- a-SiO2 (4.1 OH/nm²), band of the rock of CH3 bonded to N (mixed with the bend of OH bonded to Si; the 2nd highest in wavenumber of 4 such; one mode per cell) at the reacting site after the step O-H* + O-Hf(C5H5)(NMe2)2* → (O)2Hf(C5H5)(NMe2)* + HNMe2 (earlier: HfCp(NMe2)3 binds at O-H and loses NMe2 as HNMe2), 1.5 nm² cell: rev-vdW-DF2 (remark: not checked against measurements; one small patch, and a learned potential made the glass; the product may have lower forms) infrared intensity per cell for polarization perpendicular to the surface 0.1 km/mol
- NH2/NH-terminated β-Si3N4(0001) (6.0 NH2 nm⁻², 6.0 NH nm⁻²), band of the skeletal bend at N bonded to two C and Hf (mixed with the skeletal bend at Hf bonded to five N; 3 modes per cell) at the reacting site after the step N-H* + Hf(NEtMe)4 → N-Hf(NEtMe)3* + HNEtMe, 1.5 nm² cell: rev-vdW-DF2 (remark: not checked against measurements; the product may have lower forms) infrared intensity per cell for polarization perpendicular to the surface 2.3 km/mol
- adsorbate-free Si(001)-(2x1), band of the P-H stretch of PH2 bonded to Ge (one mode per cell) at the reacting site after the step PH3(g) → PH2* + H* (at the two atoms of one dimer (bare Ge and bare Ge)), 2.4 nm² cell: r2SCAN+rVV10 (remark: not checked against measurements; this method's intensities are noisy on Si and Ge, and weak ones by twofold or more; the product may have lower forms) infrared intensity per cell for polarization perpendicular to the surface 0.0 km/mol